Calculated properties

At the r2SCAN+D4 level, cubic CH4 (I-43m) (at 1 GPa) (remark: doubtful: the pseudopotential, basis or grid may have caused an error) shows an atomic volume of 7.8 Å³/atom. According to HSE06, Sn2AsS (R-3m) has a calculated energy gap of 0.00 eV. According to mBJ, monoclinic ordered Zn0.6Cd0.4S0.4Te0.6 (Cm) has a calculated energy gap of 1.76 eV. At the LDA level, orthorhombic LaSeCl (Pmmn) shows a softest optical mode frequency at q = 0 (negative if unstable) of 54.63 1/cm. According to SevenNet-0+D3(BJ) (machine-learned potential), rhombohedral BaMgS2O8 (R-3) (+2.4% biaxial strain parallel to (10-10)) has an atomic volume of 13.2 Å³/atom. According to TPSS, monoclinic Cu2CdSiSSe3 (Cm) (remark: doubtful: it includes the strain energy of another functional's geometry) has an enthalpy of formation of -0.36 eV per atom. At the PBEsol level, tetragonal Li4OBr2 (I4/mmm) shows a calculated Eg^dir of 4.773 eV. According to r2SCAN, trigonal In4Al2N3Sb3 (P3m1) (remark: without LO-TO splitting) has a highest-frequency Γ mode without LO–TO splitting of 685 1/cm. At the LDA level, hexagonal ordered BaZnSi0.5Ge0.5 (P-6m2) shows a density of states N(E) averaged over approximately EF ± 0.2 eV of 0.346 states/eV per atom. According to HSE06, tetragonal Y3Ga (P4/mmm) (remark: doubtful: it includes the strain energy of another functional's geometry) has an enthalpy of formation of -0.33 eV per atom. According to HISS, HfNbRuZn (I4/mmm) (+3.38% shear strain between [001] and [110]) has a density of states N(E) averaged over approximately EF ± 0.2 eV of 0.423 states/eV per atom, an E_strain of 4.453 meV per atom and a shear stress τ of 2.673 GPa. At the r2SCAN level, Cd5Se3Te2 (C2/m) shows an average distance from the Cd site to its 6 nearest neighbors of 2.931 Å. According to r2SCAN, monoclinic ordered Ga0.25Sc0.25In0.5N (Cm) (remark: without LO-TO splitting) has a highest-frequency Γ mode without LO–TO splitting of 620 1/cm. According to LDA, BaSrCa2O2Te2 (P3m1) has a calculated Eg^dir of 1.752 eV. At the HSE06 level, hexagonal KScO2 (P6_3/mmc) shows a calculated Eg^dir of 6.040 eV. At the r2SCAN+rVV10 level, hexagonal CaTe (P6_3/mmc) (at 1.5 GPa, starting from the wurtzite structure) shows a relative enthalpy ΔH (vs. NiAs-type) of 195.9 meV per atom.